{"compound": "BC/Ru(0001)", "method": "r²SCAN+rVV10//rev-vdW-DF2", "remark": "the same calculation in rev-vdW-DF2 missed its lab check", "formation energy relative to BH3(g), CH4(g) and H2(g) [eV]": 0.07}
{"compound": "substitutional nitrogen impurity (N_O) in low-density (5.53 g cm⁻³) amorphous InGaZnO4", "system": "O site originally coordinated by Ga (1.87 Å) and three In (2.11, 2.24, 2.42 Å), EF at the CBM, referenced to ½N2 and ½O2", "method": "DD-PBE0", "remark": "a learned potential made the glass; not checked against measurements, and a related check on crystals missed; one site in one model", "E_form, charge state -1 [eV]": 3.41}
{"compound": "CH3CH2CHC/Mo(110)", "method": "optB88-vdW//rev-vdW-DF2", "remark": "the same calculation in rev-vdW-DF2 missed its lab check; some starts fell apart, so it may be short-lived", "ΔEf [CH4(g)/H2(g) reference] [eV]": 2.29}
{"compound": "atomic H adsorbed on Rh(111) precovered with 4.0 CH3C per nm²", "system": "1.01 nm² cell", "method": "rev-vdW-DF2", "remark": "this method missed its lab check on clean surfaces", "ΔEf (vs. H2(g)) [eV]": -0.54, "change in adsorption energy relative to the clean surface (positive = weaker binding) [eV]": -0.02}